First-principles data

HISS gives bismuth sodium titanate (NaBiTi$_2$O$_6$) (C2/c) an average volume per atom of 16 Å³ per atom.
HSE06 gives Au$_4$Cu$_3$ (I4/mmm) (remark: doubtful: it relaxed to a cell whose proportions differ from the given one's by over 8%) an average volume per atom of 15 Å³ per atom.
HSE06@PBE predicts that Mg$_4$S$_2$SeTe (P3m1) has a calculated VBM–CBM gap of 2.2 eV.
LDA predicts that Rh2Si2U (#69) has a net spin moment of 0.0 μB per atom.
PBEsol gives LiGaCl4 (I-4) an average volume per atom of 27 Å³ per atom.
PBEsol predicts that NaSbSe$_2$ (R$\bar{3}$m) has a CBM effective mass of 0.16 m₀.
MACE-MPA-0 (machine-learned potential) predicts that Mn$_4$C$_3$O (R$\bar{3}$m) has a C$_{44}$ of 56.91 GPa, a Voigt-Reuss-Hill Poisson ratio ν$_{VRH}$ of 0.230, a polycrystalline longitudinal sound velocity of 5.477 km/s, a transverse elastic wave velocity in the polycrystal of 3.245 km/s and an elastic Debye temperature θ$_D$ of 507.1 K.
PBEsol gives ZrCo$_2$Ge$_3$ (I4/mmm) an average volume per atom of 15 Å³ per atom.